Calculated properties

| compound | symmetry | case | functional | remark | result |
|---|---|---|---|---|---|
| BiS | P-3m1 | +3.6% shear strain between [1-100] and [0001] | r2SCAN+D3(BJ) | - | strain energy per atom 2.222 meV atom⁻¹; τ 0.744 GPa |
| SiP$_4$Se$_7$ | P-3m1 | - | BEEF-vdW | - | elastic constant C$_{44}$ 5.08 GPa; isotropic Poisson ratio (VRH) 0.256 |
| Hf6PdSn | P3 | - | PBEsol+DMFT | - | largest long-lived d-shell local moment in the paramagnetic state 0.028 μ_B; largest instantaneous d-shell moment m$_{inst}$ 0.872 μ_B; quasiparticle mass enhancement 1.002 |
| LaB6 | Pm-3m | - | HISS | - | calculated energy gap 0.00 eV |
| HfCr$_2$N | Cmmm | - | BLYP | - | V/N 12.9 Å3/atom |
| Pu$_3$Al | P4mm | - | optB86b-vdW+U+SOC | - | density of states within about 0.4 eV of the Fermi energy 2.375 states/eV per atom; max. atomic spin moment m$_s$ 3.170 μ_B; largest orbital moment magnitude on any atom 1.467 μ_B |
| YZrSbO$_6$ | P312 | - | DFT (PBEsol) | doubtful | harmonic mean of the directional hole effective masses 2.636 m_e |
| ordered Mo$_{0.5}$W$_{0.5}$O$_3$ | P4mm | - | HSE06@PBE | - | calculated direct band gap 1.804 eV |
| Ta$_2$W$_2$Co | I4/mmm | - | HSE06 hybrid DFT | not the ground state | magnetic moment per atom 0.36 Bohr magnetons per atom |
| Pb$_2$CdSn$_2$S$_5$ | R-3m | ε$_{biax}$ = +0.5% in the (0001) plane | r2SCAN meta-GGA | - | strain energy per atom 0.303 meV atom⁻¹; mean in-plane stress σ$_∥$ (positive = tensile) 0.454 GPa |
| C51H33Cl3O4S4 | P1 | at 2 GPa | DD-RSH-CAM | - | calculated direct band gap 4.663 eV |
| LiTaPtZn | F-43m | - | DFT (PBEsol) | - | calculated direct band gap 1.272 eV |
| Ga$_4$AlBAs$_6$ | P3m1 | ε$_{biax}$ = -2% in the (11-20) plane | r2SCAN meta-GGA | - | V/N 20.7 Å3/atom |
| cesium hexaiodostannate | Fm-3m | - | optB88-vdW | doubtful: it includes the strain energy of another functional's geometry | E$_{form}$ -1.30 eV atom⁻¹ |
| ZnNiO$_2$ | Pmmm | - | HSE06 hybrid DFT | - | mass per unit volume 6.875 g/cm^3; nearest-neighbor distance averaged over all atoms 2.112 Å; unit cell dimension a 2.986 Å; unit cell dimension b 2.989 Å; cell parameter along the c axis 4.224 Å; mean distance d$_{avg}$ of the 6 nearest atoms from the Zn site 2.112 Å |
| MgLi$_2$SiS$_4$ | I-42m | - | DFT (PBEsol) | - | E$_{form}$ -1.17 eV atom⁻¹ |